Computed values

Ba$_{2}$Nb$_{15}$O$_{32}$ (R$\bar{3}$) by r2SCAN -> magnetisation 0.018 T, spin polarisation at Fermi level 64 %
CuNi$_{4}$Se$_{8}$ (F$\bar{4}$3m) by r2SCAN -> magnetisation 0.011 T
TlNiO$_{3}$ (Pnma) by r2SCAN+U -> magnetisation 0.22 T, spin polarisation at Fermi level 100 %
Ti$_{2}$FeCo (P4/mmm) by r2SCAN -> magnetisation 0.21 T, spin polarisation at Fermi level 53 %